First-principles data

| Crystal | Symmetry | Method | Density of states within about 0.4 eV of the Fermi energy [states/eV per atom] | Spin polarization around the Fermi energy [%] | Maximum site-projected spin moment [Bohr magnetons] |
|---|---|---|---|---|---|
| IrFe₇ | I4/mmm, #139 | DFT-PBEsol | 0.908 | 17.95 | 2.456 |